Computed values

1. RaClF in P4/nmm, #129: r²SCAN+rVV10 shifted to the HSE06 gap refractive index at long wavelengths 1.70, electronic permittivity 2.89, refractive index at 589 nm 1.72, birefringence at long wavelengths 0.011, birefringence at 589 nm 0.012, Abbe number 60
2. Li3YBr6 in C2, #5: r²SCAN+rVV10 shifted to the HSE06 gap refractive index at long wavelengths 1.84, electronic permittivity 3.40, refractive index at 589 nm 1.88, birefringence at long wavelengths 0.017, birefringence at 589 nm 0.018, Abbe number 33